chalcopyrite magnesium silicon arsenide; HSEsol; energy of formation -0.40 eV/atom
Sc6C3Se2 in C2/m; LDA; shear modulus 71 GPa; Young's modulus 173 GPa
ilmenite magnesium titanate; derived from HSE06, and from the Bethe-Salpeter equation (on r²SCAN's bands, from G0W0's gap), with any spin-orbit correction; photon energy of the first bright exciton, with its try's spin-orbit shift 4.89 eV
ZrNbSi (210) in Pnma; r²SCAN; surface energy 2.13 J/m2
Cu2Ge in Pnma; r²SCAN; shear modulus 24 GPa; Young's modulus 68 GPa
CdMnSn2O6 (0001) in R3; r²SCAN; surface energy 0.71 J/m2
Ba2LuBiO6 in R-3; r²SCANh; electronic permittivity 4.26; lowest optical vibration at Γ 24 cm⁻¹; highest vibration at Γ, with the longitudinal shift 713 cm⁻¹
yttrium(III) telluride (Y2Te3) in Fddd; Boltzmann equation in r²SCAN+rVV10; share of the lattice thermal conductivity that is tunnelling between modes at 300 K by the Boltzmann equation in r2SCAN 6.12 %; ratio of the best direction's lattice thermal conductivity to the worst's at 300 K by the Boltzmann equation in r2SCAN 1.13; lattice thermal conductivity in its worst direction at 300 K by the Boltzmann equation in r2SCAN 2.76 W/(m K); mean width of the phonons, as a share of their frequency, at 300 K by the Boltzmann equation in r2SCAN 0.98 %; mean lattice thermal conductivity in r2SCAN with dispersion forces at 300 K 2.9 W/(m K)
Cs3ErS3 in C2/m; r²SCAN+rVV10; density 4.01 g/cm³; energy above competing phases 52 meV/atom
KInSe2 (103) in I-42d; r²SCAN+rVV10; surface energy 0.49 J/m2
Ba7W4O19 in C2/m; a calculation of effective masses (r²SCAN on HSE06's structure, without spin-orbit coupling); holes' distance to the next band at their edge 0.12 eV
Nd2Er3Te6 in C2/m; linear response in r²SCAN; electron-phonon coupling λ 0.41
Ag4SbSe5 in I4/m; r²SCAN; shear modulus 24 GPa; Young's modulus 64 GPa
Y3Ni4Ga4 in Immm; r²SCAN; density 6.93 g/cm³; energy above competing phases 76 meV/atom; cohesive energy 4.41 eV/atom; states at Fermi level 0.74 per eV per atom
DyNbO4 in C2/c; r²SCAN0 (remark: 4f moments left out); net moment 0.00 μB/atom
Y3P2Te in P-3m1; Ziman's formula (on r²SCAN's electron-phonon coupling, with PBEsol's spin-orbit correction); rise of the phonon-limited resistivity with temperature at 300 K in r2SCAN, with any correction for spin-orbit coupling 0.377 % per K
Sr2CaPd in Pnma; r²SCAN; calculated band gap 0.00 eV
D022-TiGa3 in I4/mmm; anisotropic Eliashberg theory in r²SCAN; superconducting temperature by anisotropic Eliashberg theory in r2SCAN, with any correction for spin-orbit coupling 0.0 K
Ru3Si7 in Im-3m; PBEsol; density 5.73 g/cm³; energy above competing phases 104 meV/atom; states at Fermi level 0.36 per eV per atom
ZnInAsSe in R3m; DD-RSH-CAM with spin-orbit coupling; calculated excess of the least direct gap over the band gap by DD-RSH-CAM 0.00 eV
Zr3ZnN in Cmcm; r²SCAN+rVV10; energy of formation -1.04 eV/atom
Sc6NiTe2 (10-10) in P-62m; r²SCAN+rVV10; work function 3.44 eV
Zr6In2N in Fm-3m; r²SCAN, for the best-conducting or the mean polarisation (remark: above a zero of ε1 at 0.28 eV that is too damped to count); energy of the lowest plasmon for the best-conducting or the mean polarisation 14.99 eV
Bi3ScS6 in Pnnm; HSE06; energy of formation -0.79 eV/atom
indium vanadate (InVO4) in Cmcm; r²SCAN+rVV10; net moment 0.00 μB/atom
Na17Fe5O16 in Cm, gap: HSE06, wavelength: 248, period: 100, width: 30, height: 150; Meep, on r²SCAN+U with the gap of HSE06; wire-grid extinction ratio at 248 nm 8.9 dB; wire-grid transmittance at 248 nm 70 %
cadmium telluromolybdate (CdMoTeO6) in P-42_1m; r²SCAN+D4; static permittivity 24.2
CaZr3O in Cmcm; r²SCAN; resistivity at 300 K of a square wire 8 nm wide in r2SCAN, with any correction for spin-orbit coupling 42.0 μΩ cm; Drude lifetime of the electrons at 300 K in r2SCAN, with any correction for spin-orbit coupling 13.4 fs; phonon-limited resistivity at 77 K by Ziman's formula in r2SCAN, with any correction for spin-orbit coupling 6.67 μΩ cm; plasma energy in r2SCAN, with any correction for spin-orbit coupling 2.92 eV; rise of the phonon-limited resistivity with temperature at 300 K 0.370 % per K; ratio of the highest to the lowest resistivity by direction in r2SCAN, with any correction for spin-orbit coupling 3.07
Fe4Ni3 in P-1; r²SCAN+DMFT at 600 K with a fixed double counting, paramagnetic, with an assumed rate for phonons; resistivity at 600 K by DMFT 76 μΩ cm; paramagnet's Seebeck coefficient at 600 K by DMFT 0.0 μV/K
CaHgIn2 in I4/mmm; r²SCAN; bulk modulus 44 GPa
AgZn2BO4 in I-42m; a model fitted to full electron-phonon transport (PBEsol, on bands fitted to HSE06's); best power factor with electrons, as a mean over directions, by a model fitted to full matrix elements 3.5 μW/(cm K²)
LiScGeO4 (010) in Pnma; r²SCAN; ionization energy 6.87 eV